{"formula": "encounter complex in the gas-phase protolytic reaction of AlH(CH3)2 with N2H4 yielding Al(NH2NH)(CH3)2 and H2", "case": "calculated as a singlet", "xc": "PBE0-D3(BJ)//ωB97X-D3(BJ)", "remark": "not checked against measurements", "enthalpy change from the free reactants at 298 K [kJ/mol]": -111.8}
{"formula": "reactant-complex minimum on the gas-phase potential energy surface for Al(CH3)3 + SiCl(OSiH3)3 → Al(CH3)2Cl + Si(CH3)(OSiH3)3", "case": "singlet; second reactant: a molecular model of a chloride; surface modeled: silica", "xc": "ωB97M-V//ωB97X-D3(BJ)", "remark": "not checked against measurements", "enthalpy change from the free reactants at 298 K [kJ/mol]": -54.1}
{"formula": "reactant-complex minimum on the gas-phase potential energy surface for MoCl5 + Si(NH2)(OSiH3)3 → Mo(NH2)Cl4 + SiCl(OSiH3)3", "case": "doublet; second reactant: a molecular model of an amino group on oxide; surface modeled: silicon oxynitride", "xc": "PW6B95-D3(BJ)//ωB97X-D3(BJ)", "remark": "not checked against measurements", "enthalpy change from the free reactants at 298 K [kJ/mol]": -109.0}
{"formula": "the reactant complex of the gas-phase abstraction Ir(MeCp)(chd) + OH → Ir(cyclo[CH2CHCHCHCHCH])(MeCp) + H2O", "case": "doublet; chd: 1,3-cyclohexadiene", "xc": "PBE0-D3(BJ)//ωB97X-D3(BJ)", "remark": "not checked against measurements", "enthalpy change from the free reactants at 298 K [kJ/mol]": -126.9}
{"formula": "reactant complex of the gas-phase oxidative addition Ir(acac) + H2O → IrH(acac)(OH)", "case": "singlet; acac: acetylacetonate", "xc": "PBE0-D3(BJ)//ωB97X-D3(BJ)", "remark": "not checked against measurements", "enthalpy change from the free reactants at 298 K [kJ/mol]": -105.2}
{"formula": "the reactant complex of the gas-phase reaction CH3CH2SH + Si(OH)(OSiH3)3 → H2O + Si(OSiH3)3(SCH2CH3)", "case": "singlet; second reactant: a molecular model of a lone silanol; surface modeled: silica", "xc": "PW6B95-D3(BJ)//ωB97X-D3(BJ)", "remark": "not checked against measurements", "enthalpy change from the free reactants at 298 K [kJ/mol]": -29.7}
{"formula": "reactant complex (RC) of the silylation NbF5(g) + SiH2Cl2(g) → Nb(SiHCl2)F4(g) + HF(g)", "case": "calculated as a singlet", "xc": "PW6B95-D3(BJ)//ωB97X-D3(BJ)", "remark": "not checked against measurements", "enthalpy change from the free reactants at 298 K [kJ/mol]": -24.5}
{"formula": "product complex of the gas-phase protolysis Pt(CH3)2(cod) + HCOOH → Pt(HCOO)(CH3)(cod) + CH4", "case": "singlet; cod: 1,5-cyclooctadiene", "xc": "PBE0-D3(BJ)//ωB97X-D3(BJ)", "remark": "not checked against measurements", "enthalpy change from the free reactants at 298 K [kJ/mol]": -71.0}
{"formula": "the reactant complex of the gas-phase reaction MoO2Br2 + Si(OH)(CH3)(OSiH3)2 → MoO2(OSi(CH3)(OSiH3)2)Br + HBr", "case": "singlet; second reactant: a molecular model of a silanol beside a methyl; surface modeled: a low-k organosilicate", "xc": "PBE0-D3(BJ)//ωB97X-D3(BJ)", "remark": "not checked against measurements", "enthalpy change from the free reactants at 298 K [kJ/mol]": -44.9}
{"formula": "the product complex of the gas-phase ligand exchange TaF5 + Si2H6 → TaHF4 + SiH3SiH2F", "case": "singlet", "xc": "ωB97M-V//ωB97X-D3(BJ)", "remark": "not checked against measurements", "enthalpy change from the free reactants at 298 K [kJ/mol]": 18.1}
{"formula": "the reactant complex of the gas-phase reaction MoH2Cp2 + Si(OH)2(OSiH3)2 → MoH(OSi(OH)(OSiH3)2)Cp2 + H2", "case": "singlet; second reactant: a molecular model of a geminal silanol; surface modeled: silica", "xc": "r²SCAN-D4//ωB97X-D3(BJ)", "remark": "not checked against measurements", "enthalpy change from the free reactants at 298 K [kJ/mol]": -45.6}
{"formula": "intermediate in the gas-phase ligand metathesis In(CH3)3 + AlI3 → In(CH3)2I + Al(CH3)I2", "case": "singlet, both breaking and forming bonds present, off the reaction path", "xc": "ωB97M-V//ωB97X-D3(BJ)", "remark": "not checked against measurements", "enthalpy change from the free reactants at 298 K [kJ/mol]": -120.0}